{"compound": "monoclinic ZrO2", "space_group": "P21/c", "system": "C on O's site next to Cl on O's site, charge -2, spin 1/2, on the O site with 4 Zr at a mean 2.21 Å and the O site with 3 Zr at a mean 2.09 Å, about C1 symmetry, nucleus: Zr with 7 O at 2.06 to 2.28 Å, 3.11 Å from the atom with the most spin", "method": "DD-PBE0 on HSE06 geometries", "remark": "hardly checked against measurements for such a metal; the orbital term is left out, and may be large; the isotropic part lacks core polarization", "anisotropic component (A∥ − A_iso)/2 of the ⁹¹Zr hyperfine tensor [MHz]": -7.24}
{"compound": "HfZrO4", "space_group": "Pc", "system": "substitutional Ga on the Hf site next to substitutional Ta on the Hf site, polar orthorhombic phase, Hf and Zr in alternate (001) planes, charge -1, spin 1/2, about C1 symmetry, nucleus: Zr with 7 O at 2.03 to 2.29 Å, 3.44 Å from the atom with the most spin", "method": "DD-PBE0 on HSE06 geometries", "remark": "hardly checked against measurements for such a metal; the isotropic part lacks core polarization", "anisotropic component (A∥ − A_iso)/2 of the ⁹¹Zr hyperfine tensor [MHz]": -0.51}